First-principles data

- Au, (111) film, about 12 Å thick, with Ni for the outermost Au: DFT-PBEsol work function 4.90 eV
- In2GaPSb2(010) surface in #44, film thickness 13.3 Å: SCAN work function 4.53 eV
- NiZnSe2 in R-3m, (11-20) surface, 3.6 Å film: DFT (LDA) work function 5.18 eV
- IrCoGeSi(001) surface in #4, film thickness 14.3 Å: DFT-r2SCAN work function 4.58 eV
- MnP-type nickel monosilicide(100) surface, film thickness 10.2 Å: DFT-PBEsol work function 4.87 eV; vs experimental value: NiSi (Pnma): work function = 4.82 eV
- MnP-type platinum monogermanide(010) surface in #62, film thickness 5.6 Å: DFT-PBEsol work function 4.78 eV
- CoNiGeSi3, (11-20) film, about 8 Å thick, with Pd for the outermost Co: DFT-r2SCAN work function 4.74 eV
- FeAl (iron monoaluminide), (110) thin film, thickness ~8 Å, Co replacing the outermost Al atoms: RPBE work function 4.44 eV
- TiNbC2(10-10) surface in #166, film thickness 5.4 Å: DFT-PBEsol work function 4.08 eV
- W3MoSi8(010) surface in #65, film thickness 11.8 Å: DFT-r2SCAN work function 4.61 eV
- Ru (ruthenium), (0001) thin film, with a thickness of about 9 Å: DFT-r2SCAN work function 5.01 eV
- RhB in P63/mmc, (10-10) surface, 5.8 Å film: DFT-r2SCAN work function 4.38 eV